HSEsol run on KNa2Sb [Fm-3m] finished: volume = 28.1 Å^3/atom
HSE06 run on LiTi2S3Cl3 [P-31m] finished: computed bandgap = 0.91 eV
r2SCAN linear response run on hexagonal NiSe [P63/mmc] (remark: above the gap, and may be far too high) finished: magnon band width W_mag (linear-response method) = 339 meV
r2SCAN run on MnIr2 [P-3m1], (01-11) surface finished: γ_surf = 2.20 J m⁻²
r2SCAN run on (105)-oriented Fe6CoPt2 surface [I4/mmm] finished: γ_surf = 2.20 J m⁻²
r2SCAN+U run on VO [C2/m] finished: shear modulus = 109 GPa, Young's modulus E = 269 GPa
r2SCAN+U+rVV10 run on CoSn2O2F3 [Pc] finished: computed minimum direct band gap = 2.43 eV
PBEsol run on FeB-type TiSi finished: mass density = 4.35 g/cm³, decomposition energy (negative if stable) = -36 meV/atom, electronic density of states at the Fermi level N(EF) = 0.26 per eV per atom; vs measured: density = 4.34 g/cm³ (FeB type)